Relaxed structures from a DFT study of these cases:
- bis(cyclopentadienyl)dimethylhafnium adsorbed on a full inhibitor layer of (dimethylamino)trimethylsilane (bound by SiMe3(NMe2) → SiC5H14N* + ½ H2; 1.9 per nm²) on bare Ru(0001)
- the reaction HfCp2Me2 → C12H15Hf* + H* (by C-H scission; HfCp2Me2 = bis(cyclopentadienyl)dimethylhafnium) at a full inhibitor layer of (dimethylamino)trimethylsilane (bound by SiMe3(NMe2) → SiC5H14N* + ½ H2; 1.9 per nm²) on bare Ru(0001)
- the reaction [C5H14NSi]* + HfCp2Me2 → Me* + [C5H14NSi]Hf(C5H5)2Me* (HfCp2Me2 = bis(cyclopentadienyl)dimethylhafnium) at a full inhibitor layer of (dimethylamino)trimethylsilane (bound by SiMe3(NMe2) → SiC5H14N* + ½ H2; 1.9 per nm²) on bare Ru(0001)
- bis(cyclopentadienyl)dimethylhafnium adsorbed on a full inhibitor layer of (dimethylamino)trimethylsilane (bound by SiMe3(NMe2) → SiC5H14N* + ½ H2; 1.9 per nm²), less one molecule per cell, on bare Ru(0001)
- the reaction HfCp2Me2 → C12H15Hf* + H* (by C-H scission; HfCp2Me2 = bis(cyclopentadienyl)dimethylhafnium) at a full inhibitor layer of (dimethylamino)trimethylsilane (bound by SiMe3(NMe2) → SiC5H14N* + ½ H2; 1.9 per nm²), less one molecule per cell, on bare Ru(0001)
- the reaction [C5H14NSi]* + HfCp2Me2 → Me* + [C5H14NSi]Hf(C5H5)2Me* (HfCp2Me2 = bis(cyclopentadienyl)dimethylhafnium) at a full inhibitor layer of (dimethylamino)trimethylsilane (bound by SiMe3(NMe2) → SiC5H14N* + ½ H2; 1.9 per nm²), less one molecule per cell, on bare Ru(0001)

They can include metastable forms and reference structures, such as a clean host or a free molecule. Learned potentials proposed many of the starting structures, and made any amorphous part.

A slab (C22H44HfN2Ru100Si2), relaxed in r2SCAN+rVV10 with the first 50 atoms held:
171
Lattice="13.485 0 0 -6.7425 11.6784 0 0 0 27.5" pbc="T T F"
Ru 0 1.557 6
Ru 2.697 1.557 6
Ru 5.394 1.557 6
Ru 8.091 1.557 6
Ru 10.788 1.557 6
Ru -1.349 3.893 6
Ru 1.348 3.893 6
Ru 4.045 3.893 6
Ru 6.742 3.893 6
Ru 9.439 3.893 6
Ru -2.697 6.229 6
Ru 0 6.229 6
Ru 2.697 6.229 6
Ru 5.394 6.229 6
Ru 8.091 6.229 6
Ru -4.046 8.564 6
Ru -1.349 8.564 6
Ru 1.348 8.564 6
Ru 4.045 8.564 6
Ru 6.742 8.564 6
Ru -5.394 10.9 6
Ru -2.697 10.9 6
Ru 0 10.9 6
Ru 2.697 10.9 6
Ru 5.394 10.9 6
Ru 1.348 0.779 8.126
Ru 4.045 0.779 8.126
Ru 6.742 0.779 8.126
Ru 9.439 0.779 8.126
Ru 12.136 0.779 8.126
Ru 0 3.114 8.126
Ru 2.697 3.114 8.126
Ru 5.394 3.114 8.126
Ru 8.091 3.114 8.126
Ru 10.788 3.114 8.126
Ru -1.349 5.45 8.126
Ru 1.348 5.45 8.126
Ru 4.045 5.45 8.126
Ru 6.742 5.45 8.126
Ru 9.439 5.45 8.126
Ru -2.697 7.786 8.126
Ru 0 7.786 8.126
Ru 2.697 7.786 8.126
Ru 5.394 7.786 8.126
Ru 8.091 7.786 8.126
Ru -4.046 10.121 8.126
Ru -1.349 10.121 8.126
Ru 1.348 10.121 8.126
Ru 4.045 10.121 8.126
Ru 6.742 10.121 8.126
Ru 8.083 1.549 10.243
Ru 5.398 1.557 10.247
Ru 1.347 3.889 10.244
Ru 4.047 3.895 10.239
Ru 9.453 3.893 10.209
Ru 2.674 6.234 10.236
Ru 5.407 6.234 10.245
Ru -4.033 8.544 10.244
Ru 4.041 8.566 10.238
Ru 6.734 8.55 10.242
Ru -5.4 10.915 10.244
Ru 5.388 10.912 10.248
Ru 0.005 1.563 10.253
Ru 2.685 1.56 10.258
Ru 10.792 1.562 10.257
Ru -1.34 3.892 10.258
Ru 6.746 3.917 10.259
Ru -2.715 6.224 10.269
Ru -0.003 6.226 10.253
Ru 8.09 6.209 10.261
Ru -1.348 8.562 10.253
Ru 1.344 8.582 10.257
Ru -2.684 10.89 10.258
Ru 0.001 10.883 10.265
Ru 2.693 10.896 10.256
Ru 4.058 0.803 12.274
Ru 6.728 0.811 12.269
Ru 9.482 0.783 12.278
Ru 12.121 0.774 12.285
Ru 2.737 3.118 12.284
Ru 5.402 3.069 12.266
Ru 8.102 3.108 12.298
Ru 10.816 3.102 12.274
Ru 3.981 5.449 12.314
Ru -1.345 5.462 12.284
Ru 1.335 5.486 12.28
Ru -2.682 7.73 12.324
Ru 0.004 7.767 12.298
Ru 2.658 7.793 12.268
Ru 5.367 7.798 12.342
Ru -4.032 10.111 12.266
Ru 4.063 10.145 12.279
Ru 6.709 10.098 12.289
Ru 1.371 0.775 12.351
Ru 0.037 3.121 12.405
Ru 6.683 5.439 12.443
Ru 8.129 7.863 12.37
Ru -1.349 10.138 12.366
Ru 1.379 10.153 12.405
Ru 9.436 5.395 12.451
H 8.266 3.244 14.137
H 3.934 5.567 14.073
C 5.084 5.972 14.069
C 7.909 9.119 14.066
H 6.957 9.781 14.132
C 9.005 4.146 14.195
H -4.726 9.792 14.317
C 1.636 0.604 14.479
H 9.332 0.631 14.508
H 3.506 3.49 14.488
C -1.414 10.536 14.49
H 9.905 3.689 14.618
H 4.541 8.099 14.623
H 2.601 0.136 14.731
H 5.973 4.007 14.69
C 6.034 5.09 14.733
Hf 8.46 6.601 14.661
C 5.213 7.26 14.748
H 0.138 7.432 14.745
H -2.277 8.105 14.712
N 1.536 10.472 14.705
H -1.415 11.626 14.668
H 7.568 0.8 14.755
N 0.218 3.195 14.759
H 11.609 3.229 14.809
H 1.342 4.988 14.825
H -0.4 5.213 14.79
H 3.626 10.22 14.782
H -5.891 11.613 14.847
H 2.68 8.722 14.938
H -2.359 10.182 14.916
C 8.449 0.216 15.039
H 12.305 1.634 15.07
H 8.496 4.54 15.12
H 7.685 8.659 15.062
C 0.394 4.588 15.202
H -2.218 5.486 15.208
C 2.722 9.772 15.222
C -1.06 2.697 15.299
Si 1.556 2.163 15.419
C -2.887 7.587 15.444
C 3.16 3.11 15.46
Si 0 9.855 15.46
C -2.827 6.202 15.73
C 0.206 8.011 15.676
H 3.935 2.417 15.805
C 6.082 7.107 15.843
C 6.564 5.776 15.879
H 8.639 0.35 16.114
H 1.177 7.787 16.125
H 3.125 3.957 16.152
H 0.379 4.672 16.3
C -3.813 8.17 16.339
H 2.793 9.856 16.318
H -1.128 2.854 16.384
H -0.561 7.639 16.356
H -4.069 9.217 16.396
H 6.248 7.854 16.61
H 6.982 5.287 16.749
C 9.755 5.93 16.778
C 9.133 7.146 17.145
C 1.162 1.829 17.234
H 9.561 4.961 17.214
C -0.066 10.531 17.22
H -0.227 11.61 17.253
H 0.312 1.158 17.367
H 2.035 1.341 17.678
H -0.918 10.061 17.722
H 0.973 2.737 17.814
H 0.823 10.298 17.813
H 8.384 7.27 17.913

A slab (C22H44HfN2Ru100Si2), relaxed in r2SCAN+rVV10 with the first 50 atoms held:
171
Lattice="13.485 0 0 -6.7425 11.6784 0 0 0 27.5" pbc="T T F"
Ru 0 1.557 6
Ru 2.697 1.557 6
Ru 5.394 1.557 6
Ru 8.091 1.557 6
Ru 10.788 1.557 6
Ru -1.349 3.893 6
Ru 1.348 3.893 6
Ru 4.045 3.893 6
Ru 6.742 3.893 6
Ru 9.439 3.893 6
Ru -2.697 6.229 6
Ru 0 6.229 6
Ru 2.697 6.229 6
Ru 5.394 6.229 6
Ru 8.091 6.229 6
Ru -4.046 8.564 6
Ru -1.349 8.564 6
Ru 1.348 8.564 6
Ru 4.045 8.564 6
Ru 6.742 8.564 6
Ru -5.394 10.9 6
Ru -2.697 10.9 6
Ru 0 10.9 6
Ru 2.697 10.9 6
Ru 5.394 10.9 6
Ru 1.348 0.779 8.126
Ru 4.045 0.779 8.126
Ru 6.742 0.779 8.126
Ru 9.439 0.779 8.126
Ru 12.136 0.779 8.126
Ru 0 3.114 8.126
Ru 2.697 3.114 8.126
Ru 5.394 3.114 8.126
Ru 8.091 3.114 8.126
Ru 10.788 3.114 8.126
Ru -1.349 5.45 8.126
Ru 1.348 5.45 8.126
Ru 4.045 5.45 8.126
Ru 6.742 5.45 8.126
Ru 9.439 5.45 8.126
Ru -2.697 7.786 8.126
Ru 0 7.786 8.126
Ru 2.697 7.786 8.126
Ru 5.394 7.786 8.126
Ru 8.091 7.786 8.126
Ru -4.046 10.121 8.126
Ru -1.349 10.121 8.126
Ru 1.348 10.121 8.126
Ru 4.045 10.121 8.126
Ru 6.742 10.121 8.126
Ru -0.006 1.561 10.237
Ru 2.685 1.56 10.242
Ru 1.341 3.891 10.238
Ru 4.046 3.887 10.234
Ru 9.453 3.89 10.209
Ru -0.003 6.224 10.249
Ru 2.674 6.231 10.234
Ru 5.409 6.24 10.247
Ru -4.034 8.536 10.247
Ru 1.341 8.581 10.248
Ru 4.045 8.566 10.244
Ru -5.411 10.906 10.248
Ru 8.086 1.547 10.25
Ru 5.4 1.557 10.251
Ru 10.786 1.556 10.251
Ru -1.344 3.888 10.255
Ru 6.745 3.916 10.261
Ru -2.714 6.227 10.268
Ru 8.094 6.213 10.269
Ru -1.348 8.573 10.251
Ru 6.739 8.553 10.252
Ru -2.685 10.902 10.254
Ru 0.004 10.898 10.263
Ru 2.693 10.897 10.259
Ru 5.393 10.903 10.258
Ru 1.39 0.786 12.318
Ru 4.003 0.83 12.315
Ru 6.741 0.808 12.292
Ru 9.465 0.776 12.279
Ru 12.126 0.762 12.282
Ru 5.395 3.091 12.268
Ru 8.109 3.108 12.298
Ru 10.809 3.084 12.273
Ru 2.72 3.155 12.261
Ru 3.983 5.44 12.311
Ru -1.336 5.456 12.289
Ru 1.33 5.475 12.281
Ru -2.673 7.721 12.323
Ru -0.012 7.75 12.278
Ru 2.649 7.791 12.263
Ru -4.027 10.107 12.251
Ru -1.351 10.134 12.335
Ru 4.053 10.143 12.283
Ru 6.715 10.102 12.317
Ru 0.029 3.091 12.395
Ru 6.695 5.453 12.409
Ru 5.365 7.801 12.359
Ru 8.14 7.861 12.433
Ru 1.368 10.129 12.404
Ru 9.461 5.391 12.467
H 8.301 3.28 14.146
H 3.934 5.601 14.074
C 5.042 6.082 14.054
C 7.973 9.139 14.138
C 2.444 0.844 14.194
C 9.068 4.148 14.213
H 7.052 9.834 14.202
H 3.549 1.121 14.257
H -4.634 9.789 14.34
H 7.049 1.453 14.519
C -1.499 10.121 14.462
H 9.97 3.655 14.596
H 2.325 8.122 14.632
H 11.544 2.52 14.744
N 0.138 2.889 14.737
H 6.006 4.166 14.69
C 6.077 5.25 14.66
Hf 8.693 6.59 14.688
H 4.352 8.144 14.69
H -1.627 9.077 14.748
N 1.447 10.053 14.728
H -4.37 11.552 14.697
H 12.537 1.067 14.828
C 5.097 7.366 14.751
H 3.55 10.278 14.829
H -2.393 10.66 14.797
H 9.389 0.109 14.922
H -0.908 4.704 14.883
H 0.588 8.121 14.921
H 3.154 4.058 14.971
H 0.84 4.872 14.989
H -1.686 7.074 15.063
H 7.791 8.684 15.14
C -1.03 2.103 15.181
H 8.596 4.529 15.168
C 1.518 8.646 15.164
C 2.644 10.742 15.242
Si 1.67 2.091 15.336
C -0.001 4.248 15.294
Si -0.077 10.775 15.404
C 6.807 0.956 15.472
H 5.84 1.356 15.795
C 2.887 3.421 15.817
C 6.626 5.986 15.775
C -2.516 6.984 15.751
C 6.018 7.261 15.797
H -3.281 9.068 15.951
H 7.564 1.267 16.199
H 3.805 2.931 16.156
H -2.514 4.81 16.225
C -3.366 8.025 16.204
H 1.71 8.571 16.243
H -1.124 2.103 16.276
H 2.692 10.69 16.341
H -0.071 4.23 16.393
C -2.944 5.788 16.365
H 2.52 4.054 16.629
H 6.178 8.018 16.555
H 0.606 0.288 16.724
H 7.043 5.509 16.65
C 1.239 1.16 16.912
C 9.168 7.463 17.085
C 9.436 6.082 17.187
C -0.193 10.238 17.208
H 2.177 0.798 17.344
H -0.426 9.177 17.315
H 8.392 8.002 17.607
H 0.749 1.781 17.667
H -1.015 10.793 17.673
H 8.898 5.369 17.795
H 0.707 10.454 17.791

A slab (C10H28N2Ru100Si2), relaxed in r2SCAN+rVV10 with the first 50 atoms held:
142
Lattice="13.485 0 0 -6.7425 11.6784 0 0 0 25" pbc="T T F"
Ru 0 1.557 6
Ru 2.697 1.557 6
Ru 5.394 1.557 6
Ru 8.091 1.557 6
Ru 10.788 1.557 6
Ru -1.349 3.893 6
Ru 1.348 3.893 6
Ru 4.045 3.893 6
Ru 6.742 3.893 6
Ru 9.439 3.893 6
Ru -2.697 6.229 6
Ru 0 6.229 6
Ru 2.697 6.229 6
Ru 5.394 6.229 6
Ru 8.091 6.229 6
Ru -4.046 8.564 6
Ru -1.349 8.564 6
Ru 1.348 8.564 6
Ru 4.045 8.564 6
Ru 6.742 8.564 6
Ru -5.394 10.9 6
Ru -2.697 10.9 6
Ru 0 10.9 6
Ru 2.697 10.9 6
Ru 5.394 10.9 6
Ru 1.348 0.779 8.126
Ru 4.045 0.779 8.126
Ru 6.742 0.779 8.126
Ru 9.439 0.779 8.126
Ru 12.136 0.779 8.126
Ru 0 3.114 8.126
Ru 2.697 3.114 8.126
Ru 5.394 3.114 8.126
Ru 8.091 3.114 8.126
Ru 10.788 3.114 8.126
Ru -1.349 5.45 8.126
Ru 1.348 5.45 8.126
Ru 4.045 5.45 8.126
Ru 6.742 5.45 8.126
Ru 9.439 5.45 8.126
Ru -2.697 7.786 8.126
Ru 0 7.786 8.126
Ru 2.697 7.786 8.126
Ru 5.394 7.786 8.126
Ru 8.091 7.786 8.126
Ru -4.046 10.121 8.126
Ru -1.349 10.121 8.126
Ru 1.348 10.121 8.126
Ru 4.045 10.121 8.126
Ru 6.742 10.121 8.126
Ru -0.016 1.567 10.233
Ru 2.687 1.563 10.244
Ru 4.056 3.893 10.249
Ru 6.74 3.891 10.248
Ru -0.002 6.223 10.248
Ru 5.397 6.228 10.245
Ru -1.345 8.579 10.25
Ru 4.045 8.565 10.247
Ru -2.688 10.899 10.246
Ru 5.398 1.557 10.262
Ru 8.09 1.555 10.258
Ru 10.781 1.555 10.251
Ru -1.339 3.891 10.26
Ru 1.341 3.89 10.254
Ru 9.441 3.893 10.258
Ru -2.697 6.224 10.269
Ru 2.697 6.227 10.253
Ru 8.091 6.229 10.252
Ru -4.047 8.558 10.256
Ru 1.349 8.573 10.252
Ru 6.745 8.56 10.252
Ru -5.405 10.901 10.258
Ru 0.006 10.899 10.262
Ru 2.69 10.892 10.255
Ru 5.391 10.897 10.257
Ru 12.125 0.743 12.284
Ru 1.37 0.759 12.308
Ru 3.998 0.804 12.311
Ru 6.743 0.807 12.32
Ru 9.451 0.796 12.289
Ru 5.404 3.135 12.296
Ru 8.103 3.121 12.303
Ru 10.757 3.12 12.294
Ru 2.734 3.17 12.291
Ru 6.741 5.442 12.305
Ru 9.433 5.446 12.309
Ru -1.351 5.454 12.303
Ru 1.354 5.466 12.288
Ru 4.058 5.461 12.297
Ru -2.68 7.75 12.306
Ru -0.009 7.739 12.279
Ru 2.714 7.755 12.293
Ru 5.404 7.785 12.305
Ru 8.084 7.777 12.308
Ru -4.076 10.1 12.286
Ru -1.366 10.091 12.337
Ru 4.072 10.115 12.293
Ru 6.723 10.09 12.304
Ru 0.015 3.084 12.396
Ru 1.367 10.109 12.398
C 2.399 0.57 14.159
H 3.501 0.831 14.276
H 6.902 1.256 14.418
C -1.566 9.708 14.434
H 12.425 0.949 14.641
H -4.467 11.259 14.623
H 11.457 2.45 14.71
N 0.068 2.757 14.669
H 3.035 3.955 14.67
H 2.607 8.234 14.653
H -1.583 8.638 14.693
N 1.425 10 14.68
H -2.507 10.125 14.818
H 9.16 0.191 14.865
H 0.859 7.955 14.853
H 3.483 10.451 14.86
H -1.02 4.524 15.045
H 0.734 4.744 15.02
C -1.113 1.964 15.068
C 1.687 8.616 15.127
Si 1.618 1.919 15.215
C 2.519 10.838 15.214
C 6.524 0.727 15.319
C -0.065 4.075 15.337
Si -0.19 10.54 15.33
H 5.502 1.083 15.475
C 2.871 3.271 15.515
H 3.841 2.822 15.743
H 7.142 1.117 16.134
H 12.307 1.868 16.16
H 1.835 8.579 16.215
H 2.525 10.825 16.314
H 2.573 3.884 16.369
H -0.046 3.966 16.431
H 0.589 0.24 16.762
C 1.221 1.124 16.867
C -0.236 10.061 17.151
H 2.166 0.798 17.31
H -0.349 8.985 17.295
H 0.743 1.805 17.575
H -1.113 10.538 17.6
H 0.636 10.394 17.719

A slab (C10H28N2Ru100Si2), relaxed in r2SCAN+rVV10 with the first 50 atoms held:
142
Lattice="13.485 0 0 -6.7425 11.6784 0 0 0 25" pbc="T T F"
Ru 0 1.557 6
Ru 2.697 1.557 6
Ru 5.394 1.557 6
Ru 8.091 1.557 6
Ru 10.788 1.557 6
Ru -1.349 3.893 6
Ru 1.348 3.893 6
Ru 4.045 3.893 6
Ru 6.742 3.893 6
Ru 9.439 3.893 6
Ru -2.697 6.229 6
Ru 0 6.229 6
Ru 2.697 6.229 6
Ru 5.394 6.229 6
Ru 8.091 6.229 6
Ru -4.046 8.564 6
Ru -1.349 8.564 6
Ru 1.348 8.564 6
Ru 4.045 8.564 6
Ru 6.742 8.564 6
Ru -5.394 10.9 6
Ru -2.697 10.9 6
Ru 0 10.9 6
Ru 2.697 10.9 6
Ru 5.394 10.9 6
Ru 1.348 0.779 8.126
Ru 4.045 0.779 8.126
Ru 6.742 0.779 8.126
Ru 9.439 0.779 8.126
Ru 12.136 0.779 8.126
Ru 0 3.114 8.126
Ru 2.697 3.114 8.126
Ru 5.394 3.114 8.126
Ru 8.091 3.114 8.126
Ru 10.788 3.114 8.126
Ru -1.349 5.45 8.126
Ru 1.348 5.45 8.126
Ru 4.045 5.45 8.126
Ru 6.742 5.45 8.126
Ru 9.439 5.45 8.126
Ru -2.697 7.786 8.126
Ru 0 7.786 8.126
Ru 2.697 7.786 8.126
Ru 5.394 7.786 8.126
Ru 8.091 7.786 8.126
Ru -4.046 10.121 8.126
Ru -1.349 10.121 8.126
Ru 1.348 10.121 8.126
Ru 4.045 10.121 8.126
Ru 6.742 10.121 8.126
Ru 2.695 1.565 10.241
Ru 5.395 1.568 10.246
Ru 8.094 1.558 10.246
Ru 6.741 3.893 10.247
Ru -0.002 6.227 10.249
Ru -1.346 8.559 10.225
Ru 4.046 8.566 10.248
Ru -2.698 10.888 10.249
Ru 0.008 10.888 10.25
Ru 5.386 10.892 10.245
Ru 0.006 1.569 10.252
Ru 10.776 1.562 10.252
Ru -1.341 3.887 10.26
Ru 1.348 3.887 10.263
Ru 4.045 3.894 10.256
Ru 9.437 3.897 10.26
Ru -2.699 6.226 10.252
Ru 2.696 6.228 10.257
Ru 5.394 6.23 10.251
Ru 8.092 6.231 10.252
Ru -4.049 8.565 10.251
Ru 1.341 8.571 10.261
Ru 6.741 8.558 10.258
Ru -5.385 10.908 10.256
Ru 2.688 10.895 10.257
Ru 12.125 0.749 12.294
Ru 1.299 0.76 12.336
Ru 4.039 0.767 12.3
Ru 6.719 0.797 12.3
Ru 9.441 0.803 12.295
Ru 2.722 3.12 12.295
Ru 8.098 3.127 12.303
Ru 10.749 3.124 12.297
Ru 5.382 3.153 12.301
Ru 4.048 5.449 12.305
Ru 6.742 5.442 12.305
Ru -1.361 5.479 12.291
Ru 1.354 5.471 12.295
Ru 9.44 5.457 12.304
Ru -2.705 7.786 12.298
Ru -0.02 7.762 12.29
Ru 2.711 7.767 12.295
Ru 5.388 7.777 12.307
Ru 8.098 7.781 12.305
Ru -4.044 10.081 12.301
Ru 4.044 10.092 12.287
Ru 6.76 10.112 12.319
Ru -1.354 10.166 12.331
Ru 0.012 3.145 12.407
Ru 1.376 10.096 12.412
C 0.046 0.227 14.033
C -1.175 11.506 14.031
H 12.394 0.452 14.153
H 6.336 0.686 14.174
H 4.649 0.274 14.471
H 6.863 10.88 14.469
N 0.014 3.112 14.725
N 1.334 10.112 14.727
H 11.431 2.609 14.847
H -1.701 4.344 14.819
H -1.023 7.92 14.828
H 3.209 11.072 14.832
H 8.57 0.504 14.862
H 3.055 2.003 14.942
H 1.899 4.078 14.94
H 0.496 5.158 14.908
H 1.331 7.996 14.935
H 2.932 8.749 14.953
C -1.363 3.378 15.208
C 2.193 11.214 15.219
Si 0.617 1.486 15.291
C 0.867 4.192 15.273
C 1.894 8.86 15.288
Si -0.398 10.327 15.261
C -1.213 8.683 15.589
H -2.297 8.833 15.604
C 2.432 1.537 15.708
H 2.766 0.499 15.815
H -1.4 3.409 16.304
H 2.232 11.226 16.316
H 0.834 4.2 16.373
H 1.883 8.884 16.387
H -0.907 8.297 16.566
H 2.596 2.044 16.663
H 12.164 0.939 16.799
H 6.72 0.553 16.863
C -0.245 1.084 16.913
C -0.383 11.203 16.924
H 0.174 0.149 17.296
H -1.411 11.238 17.298
H -0.082 1.849 17.677
H 0.212 10.673 17.673

A slab (C22H44HfN2Ru100Si2), relaxed in r2SCAN+rVV10 with the first 50 atoms held:
171
Lattice="13.485 0 0 -6.7425 11.6784 0 0 0 27.5" pbc="T T F"
Ru 0 1.557 6
Ru 2.697 1.557 6
Ru 5.394 1.557 6
Ru 8.091 1.557 6
Ru 10.788 1.557 6
Ru -1.349 3.893 6
Ru 1.348 3.893 6
Ru 4.045 3.893 6
Ru 6.742 3.893 6
Ru 9.439 3.893 6
Ru -2.697 6.229 6
Ru 0 6.229 6
Ru 2.697 6.229 6
Ru 5.394 6.229 6
Ru 8.091 6.229 6
Ru -4.046 8.564 6
Ru -1.349 8.564 6
Ru 1.348 8.564 6
Ru 4.045 8.564 6
Ru 6.742 8.564 6
Ru -5.394 10.9 6
Ru -2.697 10.9 6
Ru 0 10.9 6
Ru 2.697 10.9 6
Ru 5.394 10.9 6
Ru 1.348 0.779 8.126
Ru 4.045 0.779 8.126
Ru 6.742 0.779 8.126
Ru 9.439 0.779 8.126
Ru 12.136 0.779 8.126
Ru 0 3.114 8.126
Ru 2.697 3.114 8.126
Ru 5.394 3.114 8.126
Ru 8.091 3.114 8.126
Ru 10.788 3.114 8.126
Ru -1.349 5.45 8.126
Ru 1.348 5.45 8.126
Ru 4.045 5.45 8.126
Ru 6.742 5.45 8.126
Ru 9.439 5.45 8.126
Ru -2.697 7.786 8.126
Ru 0 7.786 8.126
Ru 2.697 7.786 8.126
Ru 5.394 7.786 8.126
Ru 8.091 7.786 8.126
Ru -4.046 10.121 8.126
Ru -1.349 10.121 8.126
Ru 1.348 10.121 8.126
Ru 4.045 10.121 8.126
Ru 6.742 10.121 8.126
Ru 0.002 1.567 10.246
Ru 2.696 1.564 10.242
Ru 5.397 1.557 10.241
Ru 8.088 1.558 10.242
Ru -1.337 3.893 10.247
Ru 6.734 3.897 10.242
Ru 5.39 6.221 10.246
Ru 8.081 6.226 10.243
Ru -1.345 8.564 10.243
Ru 4.036 8.567 10.242
Ru -5.392 10.917 10.248
Ru 10.782 1.554 10.254
Ru 1.342 3.888 10.262
Ru 4.046 3.9 10.255
Ru 9.438 3.901 10.258
Ru -2.694 6.224 10.256
Ru 0.001 6.219 10.256
Ru 2.691 6.228 10.254
Ru -4.046 8.563 10.254
Ru 1.348 8.571 10.262
Ru 6.741 8.561 10.268
Ru -2.683 10.893 10.252
Ru 0.01 10.889 10.253
Ru 2.69 10.889 10.253
Ru 5.386 10.897 10.256
Ru 1.335 0.745 12.32
Ru 4.056 0.793 12.274
Ru 6.734 0.823 12.275
Ru 9.45 0.799 12.29
Ru 12.093 0.762 12.27
Ru 2.715 3.114 12.31
Ru 5.403 3.098 12.313
Ru 8.098 3.063 12.285
Ru 10.769 3.107 12.279
Ru -1.349 5.454 12.284
Ru 1.362 5.461 12.292
Ru 4.022 5.462 12.319
Ru 9.455 5.459 12.338
Ru -2.665 7.772 12.28
Ru -0.007 7.75 12.309
Ru 2.711 7.753 12.294
Ru 5.339 7.816 12.288
Ru 8.095 7.797 12.334
Ru -4.05 10.126 12.283
Ru -1.374 10.143 12.337
Ru 4.072 10.116 12.295
Ru 6.733 10.125 12.298
Ru -0.015 3.098 12.404
Ru 6.745 5.451 12.426
Ru 1.354 10.131 12.393
H 5.403 4.648 13.388
C 7.895 6.163 14.001
C 1.138 0.179 14.371
C -1.679 10.403 14.435
H 0.273 7.318 14.481
H 9.203 0.375 14.65
H 11.236 3.122 14.643
H 2.97 3.349 14.561
H 9.255 4.443 14.6
C 9.045 5.503 14.646
C 7.865 7.499 14.645
H 7.018 8.175 14.638
H -6.494 11.253 14.627
N -0.138 2.95 14.696
N 1.351 10.244 14.684
H -4.726 11.302 14.743
H -1.809 11.456 14.73
H 7.443 0.582 14.822
H 11.832 1.458 14.804
H -2.575 9.857 14.774
H -0.743 4.956 14.921
H 2.408 8.408 14.899
H 3.421 9.859 14.886
H 1.01 4.72 14.951
C 12.008 2.493 15.115
C 1.552 11.64 15.119
H 7.933 2.878 15.2
C 2.467 9.445 15.238
Si 1.108 1.771 15.319
C 0.058 4.296 15.276
H 5.026 7.342 15.274
C -0.222 7.801 15.347
Si -0.25 9.666 15.339
H 3.553 1.914 15.406
C 2.748 2.654 15.39
H 4.451 5.688 15.389
H -1.246 7.421 15.377
H 5.349 3.296 15.586
C 9.616 6.376 15.621
C 8.915 7.577 15.612
C 5.082 6.432 15.886
C 7.497 3.261 16.116
H 8.418 0.026 16.208
H 11.89 2.567 16.205
H 0.317 7.432 16.227
H 2.819 3.253 16.305
C 6.119 3.464 16.324
Hf 7.181 5.741 16.295
H -3.048 6.124 16.28
H -4.395 8.417 16.269
H 2.463 9.467 16.337
H 0.026 4.264 16.375
H 4.618 6.659 16.856
C 0.65 1.401 17.109
C -0.324 10.192 17.145
H -0.236 0.768 17.194
C 8.185 3.677 17.284
H -0.465 11.269 17.26
H 9.255 3.657 17.435
H 1.483 0.851 17.558
C 5.946 3.996 17.624
H -1.193 9.704 17.598
H 0.492 2.296 17.717
H 0.551 9.897 17.729
H 7.138 8.129 17.755
H 5.007 4.292 18.066
C 7.315 7.096 18.08
C 7.221 4.117 18.221
H 8.276 7.085 18.606
H 6.539 6.85 18.811
H 7.427 4.506 19.205
